Calculated properties

* FeCo$_{7}$ in Fm$\bar{3}$m, +1% isotropic strain within the (001) plane: CHGNet 0.3.0 (machine-learned potential) ΔE vs. the undeformed cell 0.557 meV atom⁻¹, mean in-plane normal stress in the tension-positive convention 0.760 GPa
* CdHg3Zn4Se8 in P3m1, +1.6% biaxial strain in the (10-10) plane: PBEsol ΔE vs. the undeformed cell 3.430 meV atom⁻¹, mean in-plane normal stress in the tension-positive convention 1.368 GPa
* LaY3Ag2 in P4/mmm, +1.2% uniaxial strain along [110]: SevenNet-l3i5 (machine-learned potential) ΔE vs. the undeformed cell 0.569 meV atom⁻¹, uniaxial stress (+ tensile, − compressive) 0.543 GPa
* CaAg$_{2}$GeS$_{4}$ in I$\bar{4}$2m, -1.5% uniaxial strain parallel to [001]: PET-MAD-S 1.6 (machine-learned potential) ΔE vs. the undeformed cell 0.874 meV atom⁻¹, uniaxial stress (+ tensile, − compressive) -0.872 GPa
* In$_{2}$Cu$_{3}$SnSb$_{3}$ in Cm, +3% axial strain along [010] at fixed cross-section: r2SCAN (remark: doubtful: the k-mesh, or the interpolation on it, may be too coarse) ΔE vs. the undeformed cell 5.019 meV atom⁻¹, uniaxial stress (+ tensile, − compressive) 2.300 GPa
* Hg$_{3}$Zn$_{2}$S$_{5}$ in I$\bar{4}$m2, +1% uniaxial strain parallel to [001]: PET-OMat-S (machine-learned potential) ΔE vs. the undeformed cell 0.270 meV atom⁻¹, uniaxial stress (+ tensile, − compressive) 0.368 GPa
* Pb$_{2}$Sn$_{3}$HgTe$_{6}$ in C2/m, -2.4% uniaxial strain parallel to [010]: PBEsol (remark: doubtful) ΔE vs. the undeformed cell 2.934 meV atom⁻¹
* 2H-ScCuO2 in P63/mmc, +3.6% shear strain between [1-100] and [11-20]: CHGNet 0.3.0+D3(BJ) (machine-learned potential) ΔE vs. the undeformed cell 2.206 meV atom⁻¹, shear stress 1.546 GPa
* AlSe, two-dimensional crystal, +1% in-plane biaxial strain: rev-vdW-DF2 ΔE vs. the undeformed cell 1.811 meV atom⁻¹, avg. in-plane σ$_{2D}$ (tension > 0) 0.918 N/m
* AuRhSe2 in P63/mmc, +6.75% shear strain between [0001] and [11-20]: mBEEF ΔE vs. the undeformed cell 5.270 meV atom⁻¹, shear stress 1.134 GPa
* In$_{3}$Ga$_{4}$BSb$_{8}$ in P3m1, +2.4% uniaxial strain parallel to [11$\bar{2}$0]: PET-MAD-S 1.6 (machine-learned potential) ΔE vs. the undeformed cell 3.406 meV atom⁻¹, uniaxial stress (+ tensile, − compressive) 1.552 GPa
* K$_{2}$ZrTiO$_{6}$ in Cm, +1.6% uniaxial strain parallel to [100]: PBEsol ΔE vs. the undeformed cell 1.032 meV atom⁻¹, uniaxial stress (+ tensile, − compressive) 1.561 GPa